[r2SCAN+rVV10] initially clean TiN(100) with 11.2 nm⁻² of N replaced, each by 2 O, simulation cell with a 0.71 nm² cross-section parallel to the surface (remark: a rebuilt layer, which a real surface needn't reach): back bonds broken per computational cell = 6
[r2SCAN+rVV10] rearranged variant of OH/a-Al2O3 after 0.9 F-for-OH substitutions per nm², simulation cell with a 1.11 nm² cross-section parallel to the surface (remark: one patch of a glass that a learned potential made): back bonds broken per computational cell = 0.0
[r2SCAN+rVV10] HCl/MgO(100) (11.4 molecules nm⁻² adsorbed on the clean surface), simulation cell with a 1.41 nm² cross-section parallel to the surface (remark: a rebuilt layer, which a real surface needn't reach): back bonds broken per computational cell = 28
[r2SCAN+rVV10] F adsorbed on clean cubic TaN(100), coverage 1.3 nm⁻², simulation cell with a 0.77 nm² cross-section parallel to the surface (remark: the starting surface has a lower form): back bonds broken per computational cell = 0.0